Calculated properties

At the HISS level, H interstitial close to the Si(110)/SiO2 interface (2.2 Å into Si, measured from interface 1, 2 Si bonds (q = +1), 1 Si bonds (q = -1)) (remark: one site in one model; the same calculation in HSE06 missed its lab check) shows a defect level (+1/-1) above EV of silicon of 1.21 eV.